We ran DFT-LDA on anatase TiO₂:Ca,Ta (1 Ca and 2 Ta at Ti sites, 8-formula-unit cell) (lowest arrangement found, stress-free, space group P1, the ideal anatase cell's axes a ≤ b) (remark: the same calculation in r2SCAN+rVV10 missed its lab check; the cell is polar, so this may be a frozen ferroelectric's response) and found that its soft-mode frequency along the a axis is 246 cm-1, its ω_soft (E ∥ b) is 96 cm-1, its c-axis soft-mode frequency is 270 cm-1, its proportion of the ionic dielectric response along a arising from the soft phonon is 0.18, its b-axis soft-mode contribution normalized to the b-axis ionic dielectric constant is 0.30 and its relative contribution of the soft mode to the lattice dielectric constant along c is 0.15.